| Crystal | Space group | System | Functional | Remark | Result |
|---|---|---|---|---|---|
| gaseous GeCl2(NH2)2 | - | name: diaminodichlorogermane | G0W0@ωB97X-D3(BJ)//ωB97X-D3(BJ) | - | ionisation energy of occupied level 1, counted from the highest, degenerate levels grouped 10.8 eV; ionisation energy of occupied level 2, counted from the highest, degenerate levels grouped 11.6 eV; ionisation energy of occupied level 3, counted from the highest, degenerate levels grouped 12.0 eV; ionisation energy of occupied level 4, counted from the highest, degenerate levels grouped 12.2 eV; ionisation energy of occupied level 5, counted from the highest, degenerate levels grouped 12.3 eV; ionisation energy of occupied level 6, counted from the highest, degenerate levels grouped 13.7 eV |
| zinc-blende GaAs | - | substitutional sulfur impurity at the arsenic site paired with an arsenic vacancy defect, spin magnetic moments of 1 and 0 μB in charge states +1 and 0, respectively | DD-r²SCAN + one-dimensional multiphonon theory with HSE06 coupling | one charge is never the lowest (negative U); one vibration describes it poorly; from an extrapolated curve; such values missed their lab check badly, and real capture can be far faster | direct multiphonon hole capture cross-section at 300 K, charge state 0 7.8e-15 cm² |
| β-Ga<sub>2</sub>O<sub>3</sub> | - | substitutional gold impurity at the gallium site, neutral defect on the octahedrally coordinated Ga site, orientation-averaged | r²SCAN + T-matrix and Boltzmann transport | this method missed its lab check | number density of defects degrading the 300 K lattice thermal conductivity by 10% 3.4e+19 per cm³; number density of defects degrading the 300 K lattice thermal conductivity by 50% 5.7e+20 per cm³ |
| 4H-SiC | - | substitutional ruthenium impurity at the silicon site, polytype: 4H, site: Si (hexagonal), charge: +1, unpaired electrons: 1 | r2SCAN | rough, as its electronic state depends on the k-points; sensitive to a small gap between the defect's levels | Ru–C stretching force constant for the 3 nearest C neighbors 11.6 eV/Å²; k<sub>stretch</sub>(Ru–C) for the 4th nearest C 11.7 eV/Å² |
| clean (-111)-oriented monoclinic HfO<sub>2</sub> surface | - | surface O atom (bonded to 3 Hf, and to Hf of the adsorbate; 0.3 Å below the adsorbate-free surface's top heavy atom) beside intact adsorbed HfI4, surface coverage 0.76 nm⁻² | PBEsol ΔSCF on r²SCAN+rVV10 geometries | its lab check passed, but had no case like this | BE(O 1s) relative to E<sub>vac</sub> of the surface prior to adsorption (single-line experimental calibration) 535.64 eV; ΔBE(O 1s) vs. the substrate peak -0.01 eV |
| gas-phase reaction Hf(CH3)2Cp2 + SiCl(OSiH3)3 → Hf(CH3)2CpCl + Si(OSiH3)3(cyclo[CHCHCHCHCH]) | - | second reactant: a molecular model of a chloride; surface modeled: silica | r²SCAN-D4//ωB97X-D3(BJ) | not checked against measurements | enthalpy change of the reaction at 298 K 47.1 kJ/mol |
| H<sub>3</sub>PO<sub>4</sub>-assisted hydrolysis of the Ge–Si bond in the SiGe cluster model GeH<sub>3</sub>-SiH<sub>3</sub> in aqueous solution | - | direct mechanism with no adduct intermediate, 3 additional explicit waters, etchant concentration 1 mol/L | r²SCAN-D4/SMD//B3LYP-D4 | this method missed its lab check | ΔG of the reactant complex vs. separated reactants (25 °C) 28.8 kJ/mol; transition-state free energy at 25 °C for germanium–oxygen bond formation, germanium–silicon bond cleavage and 2 hydrogen transfers, referenced to infinitely separated reactants 179.5 kJ/mol; ΔG(separated reactants → product complex) at 25 °C 31.0 kJ/mol |
| zinc-blende GaP | F-43m | interstitial H, net spin 0 μB at charge +1 and 1 μB at charge 0, in a metastable form at charge 0 | HISS | one charge is never the lowest (negative U); this method missed its lab check | (+1/0) CTL above the VBM 2.01 eV; (+1/0) CTL below the CBM 0.53 eV |
| the reaction Hf(HN(CH3)2)(N(CH3)2)Cp(NH)* → Hf(N(CH3)2)Cp(NH)* + HN(CH3)2* on Hf/N-terminated HfN(100) | - | - | r²SCAN+rVV10//rev-vdW-DF2 | this method puts whole depositions too far uphill | reaction energy with each species adsorbed separately -1.07 eV |
| wurtzite AlN | P63mc | Ge on Al's site next to a vacancy of Al, charge +1, spin 3/2, about Cs symmetry, nucleus: Al with 4 N at 1.87 to 1.90 Å, 4.61 Å from the atom with the most spin | HSE06 | the isotropic part lacks core polarization | ²⁷Al principal hyperfine constant A<sub>ii</sub> (smallest in magnitude) -8.78 MHz; intermediate-magnitude principal value of the ²⁷Al hyperfine tensor -9.72 MHz; ²⁷Al principal hyperfine constant A<sub>ii</sub> (largest in magnitude) -9.74 MHz |
| rocksalt MgO with 2 Mg replaced by Be in a supercell of 16 formula units | - | one quasi-random cell, (111) film at 0% biaxial strain, space group Cm, pseudocubic axes a ≤ b ≤ c | LDA | the same calculation in r2SCAN+rVV10 missed its lab check; r2SCAN+rVV10 missed a lab check of how strain shifts anatase's soft mode | relative contribution of the soft mode to the lattice dielectric constant along a 0.14; proportion of the ionic dielectric response along b arising from the soft phonon 0.14; fractional soft-mode contribution to ε<sub>ion</sub> along c 0.12 |
| a shorted capacitor of tetragonal (P4mm) BaTiO3 (001) between Al(001) electrodes | - | 16 cation planes thick, ending in TiO2 below and BaO above, fcc Al strained to fit the film, started as one domain, polarized toward the top interface, polarity named as it started | r²SCAN+rVV10 | not checked against measurements; the film split into two opposed domains, so its polarization and field are only means; an electrode reconstructed; carriers spilled into the film in r2SCAN+rVV10, so barriers and fields reflect a pinned band edge, not the interface; rough, as the potential in the film isn't linear | out-of-plane E-field in the film (negative if depolarizing) -1.3 MV/cm |
| alpha-Si3N4 | P31c | interstitial Mn | DD-RSH-CAM | - | d<sub>NN</sub>(Mn–N) at q = -2 2.25 Å; d<sub>NN</sub>(Mn–Si) at q = -3 2.21 Å |
| amorphous oxide of In and Ga in the atomic ratio 2:1 | - | In atom (bonded to 5 O; 2.76 Å from the defect) at interstitial H (charge -1; as a hydroxyl; nearest metals In at 2.8 Å, In at 2.8 Å, In at 3.0 Å, In at 3.0 Å and In at 3.2 Å) | LAK on r²SCAN geometries | such values missed their lab check, which had only other elements; a learned potential made the glass; metals trap two of the electrons, and in HSE06 such forms are almost never as stable as charge +1; includes a lasting rearrangement of the glass | ¹¹⁵In C_Q -214 MHz |
| sinoite (Si<sub>2</sub>N<sub>2</sub>O) | - | substitutional boron impurity at the silicon site paired with a substitutional fluorine impurity at the oxygen site, charge -1, spin 1/2, about C1 symmetry, nucleus: Si with 1 O at 1.63 Å and 3 N at 1.69 to 1.75 Å, 3.26 Å from the atom with the most spin | DD-PBE0 on HSE06 geometries | this charge is never the stable one | N↑ − N↓ in the atom's Voronoi cell 0.022 electrons |
| Al(CH<sub>3</sub>)<sub>2</sub>Cl on Al<sub>3</sub>Ti(110) with Al termination and an Br precoverage of 8.6 per nm² | - | simulation cell of 1.4 nm² in the surface plane | RPBE//rev-vdW-DF2 | the same calculation in rev-vdW-DF2 missed its lab check on clean surfaces; the surface itself rearranges; the layer rearranges into a lower form than its reference; may include a further rebuilding of the surface | E<sub>ads</sub> (negative if bound) 0.36 eV |